Crystal  System  Theory  Remark  Result
alpha-cristobalite SiO2 (101) surface carrying 4.9 × 10¹⁴ single silanols/cm²  band of the antisymmetric deformation of CH3 bonded to Si (6 modes per cell) at the reacting site before the step O-SiMe3* + MgCp2 → O-Mg(C5H5)* + Si(C5H5)Me3 (earlier: SiMe3(NMe2) binds at O-H and loses NMe2 as HNMe2), cell area 1.6 nm²  DFT (PBEsol)  not checked against measurements  infrared intensity per cell for polarization perpendicular to the surface 11 km/mol
reaction Ni(iPr-dad)2* → Ni(CH3CH(CH3)NCHCHNC(CH3)CH3)(iPr-dad)* + H* on Ni/Si-terminated NiSi(111) precovered with 2.6 H per nm²  1.54 nm² cell, iPr-dad: 1,4-diisopropyl-1,4-diazabutadiene  optB88-vdW//rev-vdW-DF2  the same calculation in rev-vdW-DF2 missed its lab check on clean surfaces' barriers; it binds differently on the clean surface  coverage-induced shift of the transition-state energy from its clean-surface value, both relative to the gas phase 0.44 eV